Y5CuTe4 in I4/m, (110) slab, 13.4 Å thick layer by HSE06 -> calculated band-gap energy 0.00 eV
Ti3VC2P2 in P3m1, neutral vanadium on the Ti site (site 3 of 3), 32-site supercell by PBEsol+DMFT -> largest lasting magnetic moment of any d shell in the paramagnetic regime 0.169 μ_B, maximum instantaneous local moment of a d shell 1.791 μ_B
Rh2Pt3 in I4/mmm, neutral Pt vacancy (next to 4 Pt and 8 Rh), 45-atom cell by WC -> electronic DOS in a window of about ±0.4 eV centered on the Fermi energy 1.538 states/eV per atom
Ni2Sn in P6_3/mmc by SOGGA -> electronic DOS in a window of about ±0.2 eV centered on the Fermi energy 0.629 states/eV per atom
CoNiCu2 in P-6m2, Zn-for-Cu substitution (next to 6 Cu and 6 Ni), doped with 25% zinc by HSE06 -> electronic DOS in a window of about ±0.4 eV centered on the Fermi energy 0.349 states/eV per atom, spin polarization ratio near the Fermi energy -33.09 %, net μ_spin per cell 5.02 μ_B, maximum site-projected spin moment 2.120 μ_B
Fe5Si in P-3m1, (10-10) slab, 10.2 Å thick layer by r2SCAN -> magnetic moment per atom 2.06 μ_B/atom
TlCuS in P4/nmm, Zn-for-Cu substitution, substituted fraction x = 1/8 by r²SCAN+rVV10 -> length of lattice vector a 3.828 Å, lattice parameter c 8.334 Å, average distance from the impurity site to the 4 nearest atoms 2.360 Å, lattice volume change on a per-atom basis -0.527 %
wurtsalt ZnZrN2, Ge-for-N substitution (6-fold site), substituted fraction x = 1/18 by HISS -> calculated maximum gap around the Fermi energy 1.295 eV, calculated HOMO-LUMO energy gap ΔE_HL 1.295 eV, net μ_spin per cell 1 μ_B, maximum site-projected spin moment 0.279 μ_B
SrPdF6 in R-3, neutral Pd monovacancy, 32-site supercell by HSE06 (remark: doubtful) -> calculated maximum gap around the Fermi energy 3.294 eV
MnFe3Se4 in P-42m, As-for-Se substitution, substituted fraction x = 1/16 by HSE06 -> electronic DOS in a window of about ±0.4 eV centered on the Fermi energy 0.005 states/eV per atom, net μ_spin per cell 3 μ_B, maximum site-projected spin moment 3.794 μ_B
Cs2ThI6 in P-3m1, (0001) slab, 20.5 Å thick layer by r²SCAN+D4 -> surface energy σ 0.08 J/m²
YPtAl in Pnma by OFR2 -> electronic DOS in a window of about ±0.4 eV centered on the Fermi energy 0.545 states/eV per atom
RbKAuP in Ama2, As-for-P substitution, substituted fraction x = 1/8 by PBEsol -> ΔE_sub -0.03 eV
TiRh3Au5 in Imm2 by PET-OMat-S (machine-learned potential) -> S-wave velocity of the polycrystalline material 1.791 km/s, Debye temperature from elastic constants 236.8 K
TaMo4S6Se4 in Cm, Bi substituting for Se (site 2 of 4), 1 in 8 by rev-vdW-DF2 -> electronic DOS in a window of about ±0.4 eV centered on the Fermi energy 0.336 states/eV per atom
Ru2Ir in P-3m1, (10-10) slab, 4.7 Å thick layer by PBEsol -> work function Φ 5.24 eV
MgCuIn4 in I4/mcm by r2SCAN -> length of lattice vector a 6.887 Å, lattice parameter c 11.20 Å
PdNiIn3 in P-3m1, (11-20) surface, 8.9 Å film by r2SCAN -> mean nearest-neighbour distance 2.645 Å, film thickness t from the outermost nuclear positions 7.189 Å, shortest nearest-neighbor distance 2.574 Å
YCuSi in P4/nmm, Pb-for-Si substitution, substituted fraction x = 1/8 by PBEsol -> electronic DOS in a window of about ±0.4 eV centered on the Fermi energy 0.400 states/eV per atom
Sr3SiCl2 in Immm, (010) slab, 13.2 Å thick layer by PBEsol -> IP 1.80 eV
B2 iron monosilicide, Mo-for-Fe substitution, substituted fraction x = 1/16 by r2SCAN -> length of lattice vector a 2.750 Å, average distance from the impurity site to the 8 nearest atoms 2.432 Å, lattice volume change on a per-atom basis 2.485 %
CaIrO3-type sodium zinc fluoride, neutral interstitial H atom, 30-site supercell by PBEsol+D3(BJ) (remark: doubtful) -> net μ_spin per cell 0.000 μ_B, maximum site-projected spin moment 0.000 μ_B
Sn2Ge3Se2Te3 in R3m, (11-20) slab, 8.3 Å thick layer by HSE06 -> calculated band-gap energy 1.08 eV
Pb7SnS6Se2 in P2/m, As-for-S substitution (next to 4 Pb and 2 Sn), substituted fraction x = 1/12 by EV93 -> calculated maximum gap around the Fermi energy 0.421 eV, calculated HOMO-LUMO energy gap ΔE_HL 0.000 eV